Relaxed structures from a DFT study of Mn on Si's site at the perfect screw dislocation in Si (Fd-3m)

They can include metastable forms and reference structures, such as a clean host or a free molecule. Learned potentials proposed many of the starting structures, and made any amorphous part.

The defect in the dipole's cell (MnSi575, net moment 3 μB), relaxed in r2SCAN:
576
Lattice="20.3435 -18.8596 1.9249 19.8426 18.8596 -1.9245 0 0 15.3992" pbc="T T T"
Si 28.896 9.826 -0.964
Si 13.284 8.967 -0.684
Si 26.66 9.092 -0.748
Si 24.44 5.966 -0.57
Si 13.282 6.611 -0.621
Si 15.504 9.774 -0.55
Si 24.413 13.011 -0.579
Si 17.769 5.876 -0.46
Si 19.988 6.682 -0.453
Si 19.976 9.039 -0.495
Si 22.199 9.842 -0.541
Si 15.501 12.132 -0.517
Si 22.19 12.202 -0.487
Si 17.72 12.934 -0.445
Si 17.801 3.522 -0.318
Si 17.696 15.289 -0.314
Si 19.909 16.104 -0.293
Si 15.746 0.367 -0.018
Si 22.405 0.417 0.013
Si 39.05 0.385 0.009
Si 19.843 18.456 -0.046
Si 13.58 -0.449 0.056
Si 5.593 0.441 0.081
Si 28.747 0.568 0.217
Si 24.637 -3.497 0.424
Si 13.51 -2.807 0.364
Si 5.486 2.785 0.359
Si 34.521 3.475 0.382
Si 32.301 2.655 0.5
Si 11.324 -3.697 0.645
Si 26.814 -2.596 0.607
Si 7.719 3.507 0.611
Si 11.312 -6.015 0.717
Si 7.711 5.882 0.709
Si 30.034 6.698 0.829
Si 29.142 -9.034 0.928
Si 29.139 -6.668 0.853
Si 30.034 9.05 0.912
Si 9.059 -6.677 1.039
Si 9.925 9.016 0.98
Si 27.788 6.053 1.143
Si 9.926 6.652 1.056
Si 31.351 -5.894 1.194
Si 27.769 3.749 1.199
Si 12.16 9.763 1.197
Si 25.549 9.852 1.231
Si 31.336 -3.516 1.291
Si 25.626 2.784 1.348
Si 14.412 5.847 1.35
Si 25.546 12.216 1.296
Si 6.764 -2.663 1.377
Si 12.209 2.68 1.354
Si 16.636 6.646 1.439
Si 23.335 6.696 1.389
Si 16.627 9.003 1.39
Si 23.325 9.058 1.367
Si 18.848 9.806 1.429
Si 14.375 12.915 1.395
Si 4.544 -3.485 1.498
Si 33.569 -2.797 1.534
Si 14.43 3.488 1.496
Si 21.113 5.898 1.476
Si 18.838 12.162 1.474
Si 21.056 12.967 1.461
Si 10.291 -0.547 1.607
Si 18.93 2.735 1.639
Si 21.143 3.541 1.608
Si 21.026 15.322 1.603
Si 33.441 -0.453 1.814
Si 2.192 0.416 1.906
Si 12.411 0.356 1.888
Si 19.015 0.385 1.916
Si 35.674 0.359 1.912
Si 16.802 -0.428 1.962
Si 23.591 -0.366 1.986
Si 6.676 -0.338 2.028
Mn 25.876 0.466 1.988
Si 19.153 -16.123 2.178
Si 21.365 -15.307 2.201
Si 21.302 -3.532 2.229
Si 16.842 -2.78 2.194
Si 21.345 -12.953 2.333
Si 19.096 -6.695 2.345
Si 14.628 -3.582 2.294
Si 23.519 -2.714 2.3
Si 35.646 2.703 2.259
Si 4.359 3.573 2.286
Si 16.881 -12.217 2.37
Si 23.564 -12.151 2.411
Si 16.877 -9.858 2.423
Si 23.564 -9.794 2.447
Si 19.099 -9.054 2.384
Si 14.639 -5.936 2.422
Si 21.317 -5.89 2.362
Si 14.656 -13.022 2.457
Si 25.786 -6.635 2.53
Si 10.157 -2.771 2.513
Si 31.129 3.472 2.539
Si 12.424 -9.076 2.618
Si 25.784 -8.989 2.588
Si 12.425 -6.731 2.629
Si 28.023 -3.498 2.614
Si 28.02 -5.868 2.716
Si 28.608 0.565 2.729
Si 8.815 2.868 2.659
Si 31.142 5.842 2.681
Si 8.711 0.562 2.934
Si 28.894 9.83 2.893
Si 7.936 -5.865 3.032
Si 28.868 2.862 3.044
Si 11.06 5.85 3.049
Si 32.502 -6.745 3.114
Si 26.67 6.712 3.135
Si 26.663 9.071 3.134
Si 7.948 -3.496 3.153
Si 30.222 -2.766 3.237
Si 11.063 3.484 3.186
Si 13.285 6.636 3.233
Si 13.277 8.999 3.171
Si 24.467 5.87 3.286
Si 15.504 9.782 3.299
Si 22.195 9.835 3.303
Si 15.494 12.139 3.331
Si 24.409 13.001 3.26
Si 34.704 -3.588 3.448
Si 24.503 3.482 3.363
Si 17.762 5.869 3.386
Si 19.983 6.674 3.389
Si 19.973 9.031 3.35
Si 22.188 12.194 3.358
Si 17.714 12.942 3.406
Si 3.393 -2.717 3.481
Si 15.572 2.699 3.477
Si 22.272 2.742 3.542
Si 17.789 3.512 3.523
Si 17.688 15.298 3.539
Si 36.917 -2.784 3.55
Si 19.9 16.108 3.561
Si 3.239 -0.377 3.82
Si 36.859 -0.431 3.78
Si 15.619 0.357 3.833
Si 22.356 0.392 3.82
Si 32.399 0.356 3.839
Si 39.069 0.384 3.832
Si 19.824 18.458 3.826
Si 26.644 -0.605 3.913
Si 13.391 -0.456 3.935
Si 20.145 -0.409 3.858
Si 5.406 0.436 3.9
Si 22.492 -16.094 4.1
Si 18.023 -15.348 4.135
Si 17.958 -3.569 4.134
Si 20.171 -2.758 4.117
Si 30.238 -0.531 4.113
Si 13.495 -2.801 4.212
Si 5.472 2.794 4.212
Si 34.503 3.483 4.242
Si 18.002 -12.991 4.274
Si 24.686 -12.933 4.339
Si 20.222 -12.185 4.268
Si 20.216 -9.828 4.312
Si 15.758 -6.726 4.334
Si 22.432 -6.673 4.312
Si 17.976 -5.924 4.263
Si 24.642 -3.526 4.282
Si 13.532 -12.245 4.428
Si 15.756 -9.084 4.364
Si 22.439 -9.029 4.358
Si 24.656 -5.882 4.421
Si 32.275 2.683 4.377
Si 26.91 -12.154 4.513
Si 13.537 -9.89 4.496
Si 26.91 -9.799 4.529
Si 11.261 -3.523 4.46
Si 26.906 -2.833 4.504
Si 7.659 3.684 4.499
Si 11.268 -5.898 4.554
Si 7.671 6.002 4.576
Si 29.143 -6.688 4.712
Si 30.016 6.648 4.676
Si 29.139 -9.047 4.776
Si 9.93 9.024 4.834
Si 30.019 9.013 4.756
Si 9.052 -6.666 4.899
Si 9.924 6.666 4.902
Si 31.394 -6.017 5.025
Si 27.802 5.875 5.016
Si 31.405 -3.696 5.095
Si 27.807 3.496 5.109
Si 12.158 9.778 5.074
Si 25.533 9.871 5.076
Si 25.531 12.226 5.148
Si 6.773 -2.695 5.198
Si 12.217 2.651 5.231
Si 14.411 5.834 5.196
Si 23.333 6.677 5.216
Si 16.627 9.001 5.237
Si 23.322 9.044 5.201
Si 4.55 -3.502 5.336
Si 25.586 2.743 5.34
Si 14.438 3.471 5.348
Si 21.108 5.896 5.318
Si 16.635 6.642 5.288
Si 18.85 9.805 5.275
Si 18.841 12.163 5.319
Si 14.378 12.916 5.253
Si 21.062 12.972 5.306
Si 33.587 -2.809 5.377
Si 21.138 3.539 5.442
Si 21.036 15.329 5.447
Si 8.692 0.531 5.457
Si 18.922 2.733 5.477
Si 6.572 -0.372 5.734
Si 33.608 -0.449 5.664
Si 18.994 0.382 5.727
Si 16.798 -0.433 5.758
Si 23.442 -0.389 5.799
Si 2.19 0.414 5.804
Si 25.664 0.41 5.752
Si 35.788 0.36 5.752
Si 12.307 0.326 5.879
Si 19.159 -16.126 6.022
Si 21.372 -15.317 6.047
Si 16.83 -2.784 6.032
Si 14.619 -3.593 6.138
Si 21.29 -3.539 6.078
Si 23.507 -2.731 6.142
Si 35.663 2.701 6.097
Si 4.356 3.57 6.142
Si 21.349 -12.962 6.181
Si 16.876 -12.216 6.223
Si 19.096 -9.055 6.237
Si 19.09 -6.699 6.199
Si 21.31 -5.895 6.213
Si 14.653 -13.018 6.317
Si 23.569 -12.162 6.262
Si 16.874 -9.858 6.276
Si 23.561 -9.808 6.298
Si 14.633 -5.948 6.262
Si 12.406 -9.09 6.44
Si 25.789 -9.034 6.437
Si 12.409 -6.732 6.43
Si 25.784 -6.677 6.384
Si 8.824 2.754 6.366
Si 31.114 3.483 6.424
Si 28.038 -3.587 6.509
Si 10.166 -2.881 6.506
Si 31.131 5.852 6.544
Si 28.019 -5.932 6.599
Si 30.318 -0.584 6.655
Si 28.891 9.814 6.735
Si 10.273 -0.576 6.784
Si 7.918 -5.861 6.89
Si 11.043 5.848 6.895
Si 26.653 6.722 6.939
Si 32.5 -6.726 7.011
Si 7.917 -3.496 7.032
Si 30.268 -2.892 6.952
Si 11.033 3.479 7.01
Si 13.284 8.968 7.016
Si 26.656 9.072 6.954
Si 28.908 2.754 7.062
Si 24.442 5.913 7.142
Si 13.282 6.611 7.078
Si 15.504 9.774 7.149
Si 22.2 9.835 7.144
Si 24.412 13.01 7.118
Si 17.769 5.876 7.234
Si 19.989 6.679 7.237
Si 19.977 9.036 7.199
Si 15.5 12.133 7.182
Si 22.19 12.197 7.204
Si 34.702 -3.589 7.303
Si 3.412 -2.719 7.322
Si 15.588 2.707 7.333
Si 24.453 3.555 7.254
Si 17.719 12.935 7.254
Si 36.912 -2.782 7.41
Si 22.239 2.759 7.394
Si 17.8 3.521 7.373
Si 17.695 15.291 7.385
Si 19.907 16.107 7.405
Si 32.365 0.318 7.553
Si 19.838 18.458 7.648
Si 13.578 -0.451 7.749
Si 3.367 -0.376 7.678
Si 20.073 -0.407 7.699
Si 36.849 -0.431 7.667
Si 15.745 0.365 7.671
Si 22.272 0.408 7.66
Si 39.044 0.386 7.7
Si 26.658 -0.387 7.762
Si 5.593 0.441 7.781
Si 22.486 -16.093 7.961
Si 18.032 -15.341 7.978
Si 17.943 -3.567 7.981
Si 20.154 -2.757 7.963
Si 28.77 0.536 7.996
Si 18.008 -12.987 8.121
Si 20.227 -12.183 8.113
Si 17.964 -5.923 8.112
Si 24.643 -3.517 8.124
Si 13.507 -2.81 8.062
Si 5.486 2.785 8.06
Si 34.518 3.469 8.081
Si 24.688 -12.935 8.2
Si 20.22 -9.827 8.16
Si 15.749 -9.083 8.215
Si 22.441 -9.026 8.206
Si 15.745 -6.726 8.186
Si 22.434 -6.67 8.161
Si 32.298 2.646 8.198
Si 13.521 -12.231 8.281
Si 13.522 -9.866 8.345
Si 24.658 -5.874 8.262
Si 11.322 -3.701 8.344
Si 26.864 -2.713 8.287
Si 7.719 3.506 8.313
Si 26.904 -12.137 8.414
Si 26.908 -9.789 8.412
Si 11.308 -6.02 8.416
Si 7.712 5.88 8.412
Si 30.014 6.673 8.534
Si 29.148 -9.058 8.643
Si 29.153 -6.703 8.58
Si 30.022 9.032 8.613
Si 9.056 -6.686 8.738
Si 9.927 9.012 8.696
Si 9.927 6.648 8.764
Si 31.361 -5.908 8.897
Si 27.748 3.688 8.925
Si 27.762 6.008 8.853
Si 12.163 9.76 8.901
Si 25.547 9.853 8.926
Si 31.358 -3.532 8.994
Si 14.414 5.846 9.049
Si 25.546 12.217 8.993
Si 6.763 -2.664 9.077
Si 12.211 2.679 9.054
Si 16.638 6.645 9.137
Si 23.324 6.709 9.075
Si 16.628 9.003 9.089
Si 23.319 9.066 9.056
Si 18.849 9.805 9.126
Si 14.378 12.913 9.098
Si 4.543 -3.486 9.197
Si 33.585 -2.803 9.235
Si 25.564 2.794 9.194
Si 14.434 3.487 9.195
Si 21.106 5.905 9.173
Si 18.837 12.162 9.172
Si 21.056 12.968 9.154
Si 10.296 -0.547 9.308
Si 18.917 2.736 9.335
Si 21.128 3.549 9.304
Si 21.025 15.323 9.299
Si 33.462 -0.457 9.498
Si 23.328 -0.385 9.637
Si 2.188 0.417 9.603
Si 12.418 0.356 9.589
Si 18.981 0.387 9.614
Si 25.486 0.44 9.561
Si 35.688 0.36 9.602
Si 16.78 -0.43 9.661
Si 6.676 -0.339 9.728
Si 19.152 -16.122 9.874
Si 21.364 -15.307 9.899
Si 21.277 -3.542 9.923
Si 16.834 -2.783 9.893
Si 21.345 -12.952 10.033
Si 19.087 -6.702 10.044
Si 14.622 -3.587 9.994
Si 23.487 -2.727 9.977
Si 35.652 2.704 9.956
Si 4.359 3.574 9.986
Si 16.878 -12.221 10.07
Si 23.564 -12.151 10.112
Si 16.873 -9.863 10.123
Si 23.564 -9.793 10.148
Si 19.095 -9.058 10.084
Si 14.632 -5.942 10.121
Si 21.305 -5.896 10.059
Si 14.654 -13.027 10.156
Si 25.789 -6.633 10.233
Si 10.159 -2.771 10.212
Si 31.154 3.486 10.241
Si 12.414 -9.088 10.318
Si 25.784 -8.988 10.29
Si 12.418 -6.74 10.329
Si 28.038 -3.502 10.323
Si 28.025 -5.869 10.428
Si 8.817 2.866 10.36
Si 31.153 5.852 10.383
Si 28.807 0.57 10.505
Si 8.713 0.56 10.633
Si 28.895 9.835 10.592
Si 7.937 -5.865 10.73
Si 32.507 -6.748 10.821
Si 28.907 2.877 10.766
Si 11.063 5.846 10.753
Si 26.661 6.727 10.836
Si 26.664 9.083 10.831
Si 7.949 -3.496 10.852
Si 30.248 -2.772 10.935
Si 11.067 3.48 10.889
Si 13.288 6.635 10.935
Si 13.28 8.998 10.874
Si 24.436 5.949 10.999
Si 19.973 9.034 11.05
Si 15.507 9.781 11.001
Si 22.191 9.846 10.995
Si 15.496 12.138 11.034
Si 24.409 13.003 10.956
Si 24.446 3.598 11.102
Si 17.762 5.87 11.087
Si 19.982 6.677 11.091
Si 22.186 12.201 11.053
Si 17.716 12.941 11.106
Si 34.708 -3.59 11.154
Si 3.392 -2.716 11.179
Si 15.573 2.7 11.179
Si 17.789 3.513 11.228
Si 17.689 15.297 11.241
Si 36.92 -2.785 11.253
Si 22.244 2.771 11.251
Si 19.902 16.106 11.262
Si 26.775 -0.337 11.397
Si 3.236 -0.376 11.518
Si 36.865 -0.431 11.478
Si 15.626 0.359 11.546
Si 22.278 0.422 11.539
Si 32.496 0.359 11.548
Si 39.073 0.385 11.531
Si 19.823 18.457 11.528
Si 13.396 -0.456 11.641
Si 20.096 -0.4 11.567
Si 5.404 0.437 11.598
Si 22.491 -16.093 11.799
Si 18.027 -15.345 11.834
Si 17.954 -3.567 11.834
Si 20.164 -2.752 11.817
Si 30.38 -0.546 11.829
Si 13.497 -2.8 11.914
Si 5.472 2.795 11.91
Si 34.52 3.491 11.942
Si 18.005 -12.988 11.973
Si 24.687 -12.931 12.039
Si 20.226 -12.18 11.967
Si 20.22 -9.822 12.011
Si 15.757 -6.724 12.034
Si 22.438 -6.657 12.009
Si 17.974 -5.922 11.963
Si 24.636 -3.485 11.963
Si 13.539 -12.239 12.127
Si 15.758 -9.081 12.064
Si 22.443 -9.017 12.057
Si 24.661 -5.848 12.111
Si 26.851 -2.654 12.09
Si 32.3 2.686 12.074
Si 26.911 -12.151 12.214
Si 13.54 -9.885 12.196
Si 26.911 -9.796 12.231
Si 11.264 -3.522 12.16
Si 7.659 3.684 12.198
Si 11.269 -5.896 12.253
Si 7.671 6.002 12.275
Si 29.137 -6.667 12.426
Si 30.023 6.662 12.373
Si 29.135 -9.033 12.486
Si 9.929 9.026 12.533
Si 30.024 9.025 12.456
Si 9.053 -6.662 12.597
Si 9.924 6.667 12.602
Si 31.395 -6.017 12.731
Si 27.806 5.905 12.712
Si 31.399 -3.697 12.808
Si 27.812 3.534 12.8
Si 12.158 9.78 12.776
Si 25.532 9.884 12.774
Si 25.532 12.235 12.846
Si 6.774 -2.694 12.896
Si 12.22 2.649 12.933
Si 14.414 5.833 12.898
Si 23.312 6.734 12.925
Si 16.629 9.001 12.939
Si 23.311 9.084 12.905
Si 4.551 -3.5 13.033
Si 25.574 2.827 13.018
Si 21.104 5.908 13.026
Si 16.637 6.641 12.99
Si 18.852 9.805 12.977
Si 18.843 12.163 13.02
Si 14.378 12.916 12.956
Si 21.064 12.97 13.008
Si 33.587 -2.81 13.083
Si 14.44 3.471 13.05
Si 21.038 15.328 13.148
Si 8.693 0.531 13.155
Si 18.921 2.738 13.187
Si 21.131 3.551 13.162
Si 25.65 0.488 13.277
Si 33.655 -0.451 13.385
Si 6.571 -0.371 13.432
Si 16.811 -0.428 13.479
Si 23.454 -0.362 13.463
Si 2.189 0.414 13.504
Si 19.012 0.389 13.464
Si 35.821 0.363 13.465
Si 12.309 0.325 13.583
Si 19.161 -16.124 13.721
Si 21.374 -15.314 13.746
Si 16.837 -2.779 13.738
Si 14.624 -3.588 13.841
Si 21.295 -3.525 13.776
Si 23.509 -2.705 13.832
Si 35.671 2.704 13.8
Si 4.356 3.573 13.841
Si 21.352 -12.957 13.881
Si 16.884 -12.209 13.922
Si 19.101 -9.047 13.936
Si 19.096 -6.69 13.897
Si 21.316 -5.882 13.911
Si 14.663 -13.011 14.016
Si 23.572 -12.154 13.961
Si 16.88 -9.851 13.975
Si 23.566 -9.797 13.996
Si 14.637 -5.942 13.963
Si 12.411 -9.082 14.139
Si 25.793 -9.014 14.132
Si 12.413 -6.725 14.131
Si 25.785 -6.65 14.074
Si 8.824 2.754 14.064
Si 31.134 3.494 14.114
Si 27.976 -3.442 14.167
Si 10.168 -2.879 14.206
Si 31.142 5.864 14.239
Si 27.995 -5.832 14.279
Si 30.358 -0.566 14.345
Si 10.273 -0.574 14.484
Si 7.92 -5.856 14.589
Si 30.243 -2.868 14.647
Si 11.044 5.846 14.592
Si 26.659 6.749 14.636
Si 32.498 -6.723 14.716
Si 7.919 -3.492 14.731
Si 28.924 2.797 14.744
Si 11.033 3.478 14.709
Si 24.45 3.627 14.929
Si 34.699 -3.589 15.008
Si 3.413 -2.719 15.022
Si 15.589 2.708 15.037
Si 36.911 -2.782 15.113
Si 22.265 2.763 15.098
Si 26.622 -0.264 15.287
Si 32.388 0.332 15.256
Si 3.367 -0.376 15.378
Si 20.164 -0.388 15.424
Si 36.857 -0.433 15.383
Si 22.486 -16.092 15.66
Si 18.038 -15.338 15.68
Si 17.961 -3.554 15.683
Si 20.178 -2.743 15.671
Si 18.012 -12.983 15.821
Si 20.231 -12.178 15.813
Si 17.975 -5.912 15.813
Si 24.689 -12.931 15.898
Si 20.224 -9.822 15.859
Si 15.757 -9.074 15.914
Si 22.445 -9.017 15.905
Si 15.754 -6.716 15.886
Si 22.441 -6.66 15.859
Si 13.531 -12.221 15.979
Si 13.529 -9.856 16.044
Si 24.663 -5.858 15.957
Si 26.905 -12.131 16.11
Si 26.908 -9.781 16.105
